When tetragonal BeZnTe₂ in P-4m2 (uniaxial strain ε = +0.75% along [001]) is calculated with HSE06+BSE, the refractive index at 589 nm including excitonic effects is 3.161. We ran HSE06+BSE on monoclinic Li₄S₃OH₄ in Pm and found that its refractive index at 589 nm including excitonic effects is 1.997.